Simulation summary

Sr2B2S5 (P1) was studied in r²SCAN, where its refractive index for light polarized at θ = 59° from z and φ = −25° from x equals 1.799, its refractive index for light polarized at θ = 88° from z and φ = 66° from x equals 2.020 and its refractive index for light polarized at θ = 31° from z and φ = 160° from x equals 2.123.

Within r²SCAN, Zr2FeNiSb2 (R3m) is found to have an effective LO phonon energy ħω_LO of 36 meV.

Within r²SCAN, Pr(SO4)Cl (P21/c) is found to have a mean vibrational wavenumber of the Pr sublattice of 125 cm⁻¹, a mean vibrational wavenumber of the S sublattice of 691 cm⁻¹, a mean vibrational wavenumber of the Cl sublattice of 183 cm⁻¹ and a mean vibrational wavenumber of the O sublattice of 507 cm⁻¹.

Within r²SCAN with spin–orbit coupling, electrons as charge carriers in Li2O2 (P-62m) is found to have a thermoelectric power at 300 K and a carrier density of 1e+18 cm⁻³ of -660 μV/K, a thermoelectric power at 300 K and a carrier density of 1e+19 cm⁻³ of -462 μV/K, a thermoelectric power at 300 K and a carrier density of 1e+20 cm⁻³ of -271 μV/K and a thermoelectric power at 300 K and a carrier density of 1e+21 cm⁻³ of -113 μV/K.